Simulation summary

formula  case  method  remark  result
gaseous InEtCl  name: chloro(ethyl)indium  PBE0-D3(BJ)//ωB97X-D3(BJ)  not checked against measurements  vertical ionization energy 7.72 eV; adiabatic ionization energy 6.83 eV; vertical electron affinity 1.52 eV; adiabatic electron affinity 1.92 eV; anion vertical detachment energy 2.13 eV
amorphous Si2N2O with 1.7 NH2, 3.4 OH and 3.4 NH per nm²  etch step (*NH)(*O)SiF2 + HF(g) → (*O)SiF3···*NH2 (HF adding across the Si-N back bond; once the site has reacted with 1 HF), at the Si that starts bonded to F at 1.58, F at 1.60, O at 1.62 and N at 1.68 Å, 1.18 nm² cell  r²SCAN+rVV10  this method missed its lab check on barriers; a higher saddle may lie on the way; its edge-sharing tetrahedra may be unusually reactive; one patch of a glass that a learned potential made; one site of one small amorphous model; the surface is metastable, as it has a lower form  activation barrier (from the adsorbed state) 1.23 eV; transition-state energy (relative to the separated reactants) 0.40 eV; reverse barrier 0.90 eV